| Crystal | Symmetry | System | Theory | Remark | Rh-rich equilibrium activation enthalpy of diffusion via V_Rh, with its most stable site as the zero of energy [eV] | Al-rich equilibrium activation enthalpy of diffusion via V_Rh, with its most stable site as the zero of energy [eV] |
|---|---|---|---|---|---|---|
| RhAl | Pm3̄m | In dissolved, chemical potentials bounded by the elemental phases or spontaneous vacancy formation, competing compounds not considered | optB86b-vdW on r²SCAN geometries | the same calculation in r2SCAN missed its lab check; may not be converged with the cell's size; this route is in doubt | 9.04 | 3.84 |